Relaxed structures from a DFT study of the gas-phase protolysis Co(Me-amd)2 + N2H4 → Co(Me-amd)(NH2NH) + HMe-amd; HMe-amd: N,N'-dimethylacetamidine, Me-amd: N,N'-dimethylacetamidinate

They can include metastable forms and fragments. Learned potentials proposed many of the starting structures.

A free molecule (4 C, 1 Co, 12 H and 4 N atoms, quartet), relaxed in ωB97X-D3(BJ):
21
pbc="F F F"
Co 0.378 0.721 1.251
C 1.47 0.492 -1.898
H 0.96 0.995 -2.742
H 2.345 1.104 -1.637
H 1.849 -0.479 -2.273
N 0.625 0.353 -0.737
C -0.51 -0.336 -0.77
C -1.02 -1.007 -2.019
H -1.978 -1.516 -1.858
H -0.284 -1.745 -2.374
H -1.144 -0.263 -2.82
N -1.112 -0.367 0.413
C -2.365 -1.046 0.648
H -3.191 -0.651 0.027
H -2.655 -0.903 1.699
H -2.304 -2.137 0.473
N 0.928 1.804 2.644
H 1.236 2.717 2.949
N 1.941 0.793 2.782
H 1.956 0.372 3.706
H 2.876 1.101 2.535

A free molecule (4 C, 1 Co, 12 H and 4 N atoms, doublet), relaxed in ωB97X-D3(BJ):
21
pbc="F F F"
Co 0.596 0.608 1.151
C 1.668 0.075 -1.864
H 1.279 0.763 -2.64
H 2.666 0.437 -1.579
H 1.804 -0.915 -2.34
N 0.831 0.018 -0.693
C -0.431 -0.418 -0.729
C -1.091 -0.967 -1.966
H -2.11 -1.32 -1.764
H -0.498 -1.8 -2.373
H -1.135 -0.187 -2.743
N -0.992 -0.277 0.453
C -2.358 -0.605 0.771
H -3.088 0.009 0.211
H -2.527 -0.417 1.841
H -2.595 -1.669 0.582
N 0.605 1.266 2.883
H 0.697 0.591 3.637
N 1.887 1.454 2.281
H 2.657 0.921 2.669
H 2.135 2.434 2.211

The reactants' complex (8 C, 1 Co, 22 H and 6 N atoms, quartet), relaxed in ωB97X-D3(BJ):
37
pbc="F F F"
Co 0.124 -0.043 -0.131
C -0.572 2.057 -2.649
H -0.143 2.873 -2.047
H -0.019 2.036 -3.609
H -1.618 2.338 -2.88
N -0.468 0.823 -1.91
C -0.944 -0.323 -2.382
C -1.624 -0.423 -3.726
H -2.56 0.159 -3.715
H -1.862 -1.459 -3.998
H -0.985 0.011 -4.51
N -0.758 -1.335 -1.548
C -1.248 -2.667 -1.814
H -0.997 -3.315 -0.96
H -2.347 -2.712 -1.938
H -0.795 -3.129 -2.713
C 0.536 2.734 1.779
H -0.43 3.148 2.13
H 1.289 2.956 2.562
H 0.826 3.302 0.883
N 0.462 1.331 1.443
C 0.144 0.414 2.352
C -0.029 0.751 3.814
H 0.847 1.304 4.186
H -0.173 -0.142 4.435
H -0.903 1.409 3.942
N -0.019 -0.791 1.83
C -0.389 -1.942 2.619
H -1.36 -1.824 3.136
H 0.365 -2.207 3.386
H -0.488 -2.813 1.952
N 3.09 0.153 0.305
H 3.779 -0.435 0.759
H 2.535 0.631 1.012
N 2.167 -0.64 -0.443
H 2.43 -0.626 -1.422
H 2.137 -1.605 -0.129
